With GGA-PBEsol, we obtain for a (001)-oriented surface of ZrPbO3 [P21/c, monoclinic] (11.3 Å thick layer) a surface energy γ of 0.58 J m-2. Calculations on a (10-10)-oriented surface of Fe3RuTa2 [P63/mmc, hexagonal] (12.4 Å thick layer) with HSE12 (remark: doubtful: it includes the strain energy of another functional's geometry) yield a surface energy γ of 2.51 J m-2. Calculations on the (100) surface of MgAl2GeN4 [I-42m] (4.5 Å film) with r2SCAN+SOC (remark: doubtful: it includes the strain energy of another functional's geometry) yield a surface energy γ of 3.72 J m-2. With SevenNet-0 (machine-learned potential), we obtain for a (110)-oriented surface of Cu3Ag2Pt [Pmmm, orthorhombic] (4.4 Å thick layer) a surface energy γ of 1.07 J m-2. With HSE, we obtain for a (010)-oriented surface of AlAgSr2 [P21/m, monoclinic] (9.3 Å thick layer) (remark: doubtful: it includes the strain energy of another functional's geometry) a surface energy γ of 0.63 J m-2. Calculations on a (100)-oriented surface of Sn5AuSb4 [I4/mmm, tetragonal] (4.2 Å thick layer) with r²SCAN yield a surface energy γ of 0.30 J m-2. With GGA-PBEsol, we obtain for a (001)-oriented surface of In6AuPd5 [P2/m, monoclinic] (7.0 Å thick layer) a surface energy γ of 0.90 J m-2. Calculations on a (100)-oriented surface of ordered In0.4Al0.6P [C2, monoclinic] (4.4 Å thick layer) with PBEsol+D3(BJ) (remark: doubtful: it includes the strain energy of another functional's geometry) yield a surface energy γ of 1.55 J m-2.